Simulation summary

* Cd4OS3 in Pmn21: r²SCAN+rVV10 CB to CB+1 separation ΔE at the CBM k-point 1.69 eV, closest approach in energy of the top valence band to the next lower band around the VBM 0.00 eV, smallest principal effective mass of holes 0.62 m₀, hole effective mass in the heaviest direction 2.22 m₀, splitting between the spin-up and spin-down valence band maxima 0.00 eV, energy separation to the next band at the valence band maximum 0.06 eV
* Y2Te5O13 in P-1: r2SCAN CB to CB+1 separation ΔE at the CBM k-point 0.18 eV, closest approach in energy of the top valence band to the next lower band around the VBM 0.09 eV, smallest principal effective mass of holes 1.38 m₀, hole effective mass in the heaviest direction 6.11 m₀, splitting between the spin-up and spin-down valence band maxima 0.00 eV, energy separation to the next band at the valence band maximum 0.26 eV
* BaSbO2Cl in Cmcm: r²SCAN+rVV10 CB to CB+1 separation ΔE at the CBM k-point 1.19 eV, closest approach in energy of the top valence band to the next lower band around the VBM 1.16 eV, smallest principal effective mass of holes 1.83 m₀, hole effective mass in the heaviest direction 19.44 m₀, splitting between the spin-up and spin-down valence band maxima 0.00 eV, energy separation to the next band at the valence band maximum 1.23 eV
* Al4SiC4 in Pnma: r2SCAN CB to CB+1 separation ΔE at the CBM k-point 0.00 eV, closest approach in energy of the top valence band to the next lower band around the VBM 0.00 eV, smallest principal effective mass of holes 0.53 m₀, hole effective mass in the heaviest direction 16.33 m₀, splitting between the spin-up and spin-down valence band maxima 0.00 eV, energy separation to the next band at the valence band maximum 0.03 eV
* PbMgCdO4 in P4122: r²SCAN+rVV10 CB to CB+1 separation ΔE at the CBM k-point 2.10 eV, closest approach in energy of the top valence band to the next lower band around the VBM 0.03 eV, smallest principal effective mass of holes 1.52 m₀, hole effective mass in the heaviest direction 4.64 m₀, splitting between the spin-up and spin-down valence band maxima 0.00 eV, energy separation to the next band at the valence band maximum 0.26 eV
* NaTbSe2 in R-3m: r2SCAN CB to CB+1 separation ΔE at the CBM k-point 3.00 eV, closest approach in energy of the top valence band to the next lower band around the VBM 0.00 eV, smallest principal effective mass of holes 0.57 m₀, hole effective mass in the heaviest direction 2.83 m₀, splitting between the spin-up and spin-down valence band maxima 0.00 eV, energy separation to the next band at the valence band maximum 0.00 eV
* lead metagermanate in R-3: r2SCAN CB to CB+1 separation ΔE at the CBM k-point 1.08 eV, closest approach in energy of the top valence band to the next lower band around the VBM 0.17 eV, smallest principal effective mass of holes 1.60 m₀, hole effective mass in the heaviest direction 4.33 m₀, splitting between the spin-up and spin-down valence band maxima 0.00 eV, energy separation to the next band at the valence band maximum 0.42 eV
* In2(CN2)3 in R-3c: r2SCAN CB to CB+1 separation ΔE at the CBM k-point 1.22 eV, closest approach in energy of the top valence band to the next lower band around the VBM 0.00 eV, smallest principal effective mass of holes 2.23 m₀, hole effective mass in the heaviest direction 3.32 m₀, splitting between the spin-up and spin-down valence band maxima 0.00 eV, energy separation to the next band at the valence band maximum 0.12 eV
* Tl3TaSe2S2 in P-421m: r²SCAN+rVV10 CB to CB+1 separation ΔE at the CBM k-point 0.00 eV, closest approach in energy of the top valence band to the next lower band around the VBM 0.00 eV, smallest principal effective mass of holes 1.09 m₀, hole effective mass in the heaviest direction 1.54 m₀, splitting between the spin-up and spin-down valence band maxima 0.00 eV, energy separation to the next band at the valence band maximum 0.02 eV
* BiScTeO6 in P-31c: r²SCAN+rVV10 CB to CB+1 separation ΔE at the CBM k-point 1.15 eV, closest approach in energy of the top valence band to the next lower band around the VBM 1.07 eV, smallest principal effective mass of holes 0.55 m₀, hole effective mass in the heaviest direction 0.73 m₀, splitting between the spin-up and spin-down valence band maxima 0.00 eV, energy separation to the next band at the valence band maximum 1.21 eV
* ErInO3 in P63cm: r²SCAN+rVV10 CB to CB+1 separation ΔE at the CBM k-point 1.19 eV, closest approach in energy of the top valence band to the next lower band around the VBM 0.00 eV, smallest principal effective mass of holes 1.45 m₀, hole effective mass in the heaviest direction 3.61 m₀, splitting between the spin-up and spin-down valence band maxima 0.00 eV, energy separation to the next band at the valence band maximum 0.12 eV
* strontium selenite in P21/m: r2SCAN CB to CB+1 separation ΔE at the CBM k-point 0.82 eV, closest approach in energy of the top valence band to the next lower band around the VBM 0.00 eV, smallest principal effective mass of holes 1.14 m₀, hole effective mass in the heaviest direction 5.63 m₀, splitting between the spin-up and spin-down valence band maxima 0.00 eV, energy separation to the next band at the valence band maximum 0.35 eV
* rock-salt magnesium sulfide in Fm-3m: r²SCAN+rVV10 CB to CB+1 separation ΔE at the CBM k-point 1.37 eV, closest approach in energy of the top valence band to the next lower band around the VBM 0.00 eV, smallest principal effective mass of holes 1.00 m₀, hole effective mass in the heaviest direction 1.00 m₀, splitting between the spin-up and spin-down valence band maxima 0.00 eV, energy separation to the next band at the valence band maximum 0.00 eV
* calcium selenate in I41/a: r2SCAN CB to CB+1 separation ΔE at the CBM k-point 1.71 eV, closest approach in energy of the top valence band to the next lower band around the VBM 0.00 eV, smallest principal effective mass of holes 7.22 m₀, hole effective mass in the heaviest direction 8.41 m₀, splitting between the spin-up and spin-down valence band maxima 0.00 eV, energy separation to the next band at the valence band maximum 0.21 eV
* Cu2GaBSe4 in I-4: r2SCAN CB to CB+1 separation ΔE at the CBM k-point 0.73 eV, closest approach in energy of the top valence band to the next lower band around the VBM 0.06 eV, smallest principal effective mass of holes 0.68 m₀, hole effective mass in the heaviest direction 0.89 m₀, splitting between the spin-up and spin-down valence band maxima 0.00 eV, energy separation to the next band at the valence band maximum 0.12 eV
* NaBiO2 in C2/c: r2SCAN CB to CB+1 separation ΔE at the CBM k-point 1.61 eV, closest approach in energy of the top valence band to the next lower band around the VBM 0.65 eV, smallest principal effective mass of holes 0.45 m₀, hole effective mass in the heaviest direction 2.98 m₀, splitting between the spin-up and spin-down valence band maxima 0.00 eV, energy separation to the next band at the valence band maximum 0.70 eV
* CuAlTe2 in I-42d: r²SCAN+rVV10 CB to CB+1 separation ΔE at the CBM k-point 0.02 eV, closest approach in energy of the top valence band to the next lower band around the VBM 0.00 eV, smallest principal effective mass of holes 0.53 m₀, hole effective mass in the heaviest direction 0.58 m₀, splitting between the spin-up and spin-down valence band maxima 0.00 eV, energy separation to the next band at the valence band maximum 0.08 eV
* CuHg2AlS4 in I-42m: r2SCAN CB to CB+1 separation ΔE at the CBM k-point 2.92 eV, closest approach in energy of the top valence band to the next lower band around the VBM 0.00 eV, smallest principal effective mass of holes 2.13 m₀, hole effective mass in the heaviest direction 2.63 m₀, splitting between the spin-up and spin-down valence band maxima 0.00 eV, energy separation to the next band at the valence band maximum 0.16 eV
* ZnBeSi2N4 in Pc: r2SCAN CB to CB+1 separation ΔE at the CBM k-point 1.26 eV, closest approach in energy of the top valence band to the next lower band around the VBM 0.00 eV, smallest principal effective mass of holes 0.69 m₀, hole effective mass in the heaviest direction 3.12 m₀, splitting between the spin-up and spin-down valence band maxima 0.00 eV, energy separation to the next band at the valence band maximum 0.00 eV
* cyanogen in Pbca: r²SCAN+rVV10 CB to CB+1 separation ΔE at the CBM k-point 0.26 eV, closest approach in energy of the top valence band to the next lower band around the VBM 0.01 eV, smallest principal effective mass of holes 2.93 m₀, hole effective mass in the heaviest direction 6.61 m₀, splitting between the spin-up and spin-down valence band maxima 0.00 eV, energy separation to the next band at the valence band maximum 0.07 eV
* spinel CdIn2O4 in Fd-3m: r²SCAN+rVV10 CB to CB+1 separation ΔE at the CBM k-point 4.29 eV, closest approach in energy of the top valence band to the next lower band around the VBM 0.00 eV, smallest principal effective mass of holes 5.27 m₀, hole effective mass in the heaviest direction 5.27 m₀, splitting between the spin-up and spin-down valence band maxima 0.00 eV, energy separation to the next band at the valence band maximum 0.00 eV
* BiScS3 in Pnma: r²SCAN+rVV10 CB to CB+1 separation ΔE at the CBM k-point 0.48 eV, closest approach in energy of the top valence band to the next lower band around the VBM 0.00 eV, smallest principal effective mass of holes 0.93 m₀, hole effective mass in the heaviest direction 2.16 m₀, splitting between the spin-up and spin-down valence band maxima 0.00 eV, energy separation to the next band at the valence band maximum 0.19 eV
* β-silver metavanadate in Cm: r²SCAN+rVV10 CB to CB+1 separation ΔE at the CBM k-point 0.17 eV, closest approach in energy of the top valence band to the next lower band around the VBM 0.09 eV, smallest principal effective mass of holes 5.41 m₀, hole effective mass in the heaviest direction 11.73 m₀, splitting between the spin-up and spin-down valence band maxima 0.00 eV, energy separation to the next band at the valence band maximum 0.39 eV
* Ba2Sc2O5 in Pbam: r2SCAN CB to CB+1 separation ΔE at the CBM k-point 0.16 eV, closest approach in energy of the top valence band to the next lower band around the VBM 0.00 eV, smallest principal effective mass of holes 2.67 m₀, hole effective mass in the heaviest direction 26.72 m₀, splitting between the spin-up and spin-down valence band maxima 0.00 eV, energy separation to the next band at the valence band maximum 0.00 eV
* CuBe2InS4 in I-42m: r2SCAN CB to CB+1 separation ΔE at the CBM k-point 0.84 eV, closest approach in energy of the top valence band to the next lower band around the VBM 0.00 eV, smallest principal effective mass of holes 1.02 m₀, hole effective mass in the heaviest direction 1.02 m₀, splitting between the spin-up and spin-down valence band maxima 0.00 eV, energy separation to the next band at the valence band maximum 0.00 eV
* magnesium telluride in F-43m: r2SCAN CB to CB+1 separation ΔE at the CBM k-point 2.91 eV, closest approach in energy of the top valence band to the next lower band around the VBM 0.00 eV, smallest principal effective mass of holes 0.98 m₀, hole effective mass in the heaviest direction 0.98 m₀, splitting between the spin-up and spin-down valence band maxima 0.00 eV, energy separation to the next band at the valence band maximum 0.00 eV
* α-bismuth oxide: r2SCAN CB to CB+1 separation ΔE at the CBM k-point 0.24 eV, closest approach in energy of the top valence band to the next lower band around the VBM 0.00 eV, smallest principal effective mass of holes 0.94 m₀, hole effective mass in the heaviest direction 2.02 m₀, splitting between the spin-up and spin-down valence band maxima 0.00 eV, energy separation to the next band at the valence band maximum 0.19 eV
* stannite Cu2ZnGeS4 in I-42m: r2SCAN CB to CB+1 separation ΔE at the CBM k-point 1.39 eV, closest approach in energy of the top valence band to the next lower band around the VBM 0.00 eV, smallest principal effective mass of holes 0.76 m₀, hole effective mass in the heaviest direction 0.84 m₀, splitting between the spin-up and spin-down valence band maxima 0.00 eV, energy separation to the next band at the valence band maximum 0.00 eV
* SrB2S4 in P21/c: r2SCAN CB to CB+1 separation ΔE at the CBM k-point 0.04 eV, closest approach in energy of the top valence band to the next lower band around the VBM 0.00 eV, smallest principal effective mass of holes 0.65 m₀, hole effective mass in the heaviest direction 9.62 m₀, splitting between the spin-up and spin-down valence band maxima 0.00 eV, energy separation to the next band at the valence band maximum 0.06 eV
* CuAuAl2O4 in P-6m2: r2SCAN CB to CB+1 separation ΔE at the CBM k-point 1.90 eV, closest approach in energy of the top valence band to the next lower band around the VBM 0.18 eV, smallest principal effective mass of holes 0.58 m₀, hole effective mass in the heaviest direction 7.25 m₀, splitting between the spin-up and spin-down valence band maxima 0.00 eV, energy separation to the next band at the valence band maximum 0.28 eV
* stannite Ag2CdGeSe4: r²SCAN+rVV10 CB to CB+1 separation ΔE at the CBM k-point 2.24 eV, closest approach in energy of the top valence band to the next lower band around the VBM 0.00 eV, smallest principal effective mass of holes 0.68 m₀, hole effective mass in the heaviest direction 0.72 m₀, splitting between the spin-up and spin-down valence band maxima 0.00 eV, energy separation to the next band at the valence band maximum 0.00 eV
* Cu2CdSiTeSe3 in Cm: r²SCAN+rVV10 CB to CB+1 separation ΔE at the CBM k-point 1.09 eV, closest approach in energy of the top valence band to the next lower band around the VBM 0.00 eV, smallest principal effective mass of holes 0.46 m₀, hole effective mass in the heaviest direction 1.51 m₀, splitting between the spin-up and spin-down valence band maxima 0.00 eV, energy separation to the next band at the valence band maximum 0.02 eV